Simulation summary

[rev-vdW-DF2] elementary step Si2H6* → 2 SiH3* on HfSi(210) with Si termination (indexed with b < c < a) (remark: this method missed its lab check): E_TS relative to the gas-phase reactant = -1.45 eV
[rev-vdW-DF2] HCO adsorbed on Mo(110) precovered with 1.1 PhMe per nm², A = 1.75 nm² (remark: this method missed its lab check on clean surfaces): formation energy taking CH4(g), H2O(g) and H2(g) as reference states = 0.18 eV
[HSE06 + one-dimensional multiphonon theory] β-silicon nitride, B dopant on a Si site adjacent to an O dopant on a N site (BSi–ON), 3-fold Si-coordinated N site, mean distance 1.74 Å, total magnetic moment 1 μB for q = -1 and 0 μB for q = -2, metastable configuration for q = -2 (remark: one charge is never the lowest (negative U); the pair isn't bound at some charges; such values missed their lab check badly, and real capture can be far faster): direct NMP electron capture cross section, 300 K, charge state -1 = 1.8e-19 cm², direct NMP electron capture cross section, 150 K, charge state -1 = 5e-21 cm², direct NMP electron capture cross section, 450 K, charge state -1 = 1.3e-18 cm², C_n (300 K, direct multiphonon capture, defect charge q = -1 before capture) = 2.4e-12 cm³/s, apparent activation energy for thermally activated electron capture, from σ_n(T) near 300 K, capture at charge -1 = 0.14 eV
[HSE06 on r²SCAN+rVV10 geometries] zinc-blende-type GaN alloyed with Cr at a cation fraction of 4.17%, zero external stress, random alloy modelled by one Ga46Cr2N48 SQS (remark: not checked against measurements): energy relative to the wurtzite phase = 20.1 meV per formula unit